According to r2SCAN meta-GGA, SrNiGa in P4/nmm has a reflectance (450 nm) of 47 %, a reflectance (550 nm) of 49 %, a reflectance (633 nm) of 50 % and a reflectance (650 nm) of 50 %.